{"formula": "gas-phase ligand exchange Ti(N(CH3)2)2Cl2 + BH3 → TiH(N(CH3)2)Cl2 + BH2N(CH3)2", "xc": "ωB97X-D3(BJ)", "Ti-N distance (reacting bond in the first reactant) [Å]": 1.84, "Ti-N Mayer bond order (reacting bond in the first reactant)": 1.15, "Hirshfeld charge on the Ti in the first reactant [e]": 0.45, "B-H distance (reacting bond in the second reactant) [Å]": 1.20, "B-H Mayer bond order (reacting bond in the second reactant)": 0.98, "Hirshfeld charge on the B in the second reactant [e]": 0.18}
{"formula": "the second transition state in the aqueous cleavage of the Ti-N bond of TiF3-NHTi(OH)3 (a cluster model of the oxidised surface of a nitride of Ti) by HO2⁻ (keeping its O-O bond)", "case": "3 further explicit waters, etchant at 1 mol/L, a path on which the metal first binds the new group; at this point: H transfer", "xc": "B3LYP-D4/C-PCM", "Ti-N distance (bond to the leaving group) [Å]": 2.184, "magnitude of the imaginary frequency [cm-1]": 455}